formula; space group; functional; result; experiment
Ba2HfS4; No. 139; r2SCAN+D3; E_f -2.27 eV atom⁻¹; -
VReCl6; No. 146; r2SCAN+rVV10; ΔE vs. competing phases 25 meV per atom; -
BaAuZnSb2; No. 119; r2SCAN+rVV10; E_f -0.55 eV atom⁻¹; -
CrMn5C2; No. 31; DFT (PBE); "maximum local magnetic moment 1.02 Bohr magnetons; μ_0M_s 0.00 T; spin polarization ratio at the Fermi energy (absolute value) 0.0 %; lowest energy among non-FM spin configurations, referenced to FM -9 meV per magnetic atom"; -
RaMgAcTaO6; No. 166; HSE06 hybrid DFT; calculated energy band gap 5.38 eV; -
CsEuInTe3; No. 63; DFT (PBE); calculated energy band gap 0.00 eV; -
Rb4Fe3Cl12; I4/mmm; r2SCAN+U+rVV10; "maximum local magnetic moment 3.97 Bohr magnetons; μ_0M_s 0.00 T; lowest energy among non-FM spin configurations, referenced to FM -153 meV per magnetic atom"; -
EuMgS2; No. 166; DFT (PBE); E_f -1.74 eV atom⁻¹; -
Ir2RuSi; I4/mcm; r2SCAN meta-GGA; total magnetic moment per atom 0.00 μB per atom; -
LaCeBi; No. 139; DFT (PBEsol); "log₁₀(TK/K) 2.7; empty-shell (4f⁰) fraction of cerium in the Kondo model 12 %; 4f hybridization strength averaged over the 3 eV below the Fermi level 76 meV"; -
PbHgTe2; No. 62; r2SCAN+rVV10; compression modulus 23 GPa; -
ordered LiBr0.2Cl0.8; No. 36; DFT (PBE); average volume per atom 21.9 Å3/atom; -
YSbO4; P2/c; r2SCAN meta-GGA; calculated energy band gap 3.33 eV; -
HgPt2I6; No. 12; r2SCAN+rVV10; calculated energy band gap 0.97 eV; -
IrSe2Br; No. 62; r2SCAN+D4; total magnetic moment per atom 0.00 μB per atom; -
MnReF6; No. 12; r2SCAN with spin-orbit coupling in second variation; μ_orb of the most magnetic atom (r2SCAN) 0.007 Bohr magnetons; -
La2Au; No. 62; r2SCAN+rVV10; εd of occupied Au states -5.01 eV; -
VCoAs; No. 216; r2SCAN meta-GGA; "density 7.35 g/cm³; ΔE vs. competing phases 69 meV per atom; atomisation energy per atom 4.46 eV atom⁻¹; N(EF) 0.80 per eV per atom"; -
C4H2S4; P1; rev-vdW-DF2; average volume per atom 15.2 Å3/atom; -
IrBeB; No. 186; r2SCAN meta-GGA; "density 11.78 g/cm³; atomisation energy per atom 5.97 eV atom⁻¹; N(EF) 0.25 per eV per atom"; -
spinel MnCr2O4; -; r2SCAN+rVV10; "maximum local magnetic moment 3.91 Bohr magnetons; μ_0M_s 0.16 T; lowest energy among non-FM spin configurations, referenced to FM -48 meV per magnetic atom"; saturation moment per atom = 0.171 μB (spinel, 4 K)
ThVO3; Pnma; r2SCAN+U; total magnetic moment per atom 0.00 μB per atom; -
Rb2Te; P6222; HSE06 hybrid DFT; calculated lowest direct bandgap 1.66 eV; -
beta-Zr2N2S; -; DFT (PBE); E_f -1.71 eV atom⁻¹; -